Calculated properties

Q: What does r2SCAN give for MnP-type CrP?
A: The N(E) within ~0.2 eV of E_F is 0.725 states/eV per atom, the polycrystalline shear modulus in the Voigt-Reuss-Hill approximation is 147.2 GPa and the E_VRH is 356.6 GPa.

Task: estimate the PBEsol result for MnTaGe4 (space group C2/m) (+2.4% uniaxial strain along [010], other dimensions held).
Answer: N(E) within ~0.2 eV of E_F 0.403 states/eV per atom, spin polarization around the Fermi energy 10.92 %, maximum local spin moment 1.556 μ_B, E(ε) − E(0) 5.480 meV/atom and uniaxial stress (tension positive) 5.068 GPa

Q: What does Stillinger-Weber (force field) give for Cd6S2Se3Te (space group P3m1)?
A: The compression modulus is 53 GPa.

Q: What does PBE give for SiAl2 (space group I4/mmm)?
A: The formation energy per atom is 0.14 eV atom⁻¹.

Q: What does rev-vdW-DF2 give for ZnSn3O4 (space group R3m) (at 2 GPa)?
A: The relative volume variation is -3.339 %.

Q: What does HSE06@PBE give for B6P (space group R-3m)?
A: The computed direct gap E_g,dir is 3.489 eV.

Task: estimate the GLLB-SC result for Ga4B3P7 (space group Cm) (-1.5% uniaxial strain along [001]).
Answer: computed direct gap E_g,dir 1.240 eV

Q: What does AM05 give for NbZr6N7 (space group R-3m) (-1% biaxial strain in the (0001) plane)?
A: The N(E) within ~0.4 eV of E_F is 0.323 states/eV per atom.

Task: estimate the PBEsol result for In2O3 (space group R-3c) (at 15 GPa) (remark: doubtful).
Answer: c lattice constant 13.90 angstrom
Experimentally, In2O3 (corundum type, R-3c) at ambient pressure has a = 5.49, c = 14.52 Å.

Task: estimate the PBEsol result for Sc4AlInN6 (space group C2/m) (+1% uniaxial strain along [010]).
Answer: largest N–ligand distance in the first coordination shell 2.389 angstrom and ⟨ε_⊥⟩ -0.206 %

Q: What does PBEsol give for Al7Co (space group P2/m)?
A: The computed band gap is 0.00 eV.

Q: What does PBEsol give for quartz (SiO2) (space group P3221) (+1.2% biaxial strain in the (0001) plane)?
A: The m_e* is 0.50 m₀.
In the lab, SiO2 (amorphous) shows an electron mass of 0.5 m_e (film, tunnelling effective mass, thermally grown thin oxide, Fowler-Nordheim tunnelling).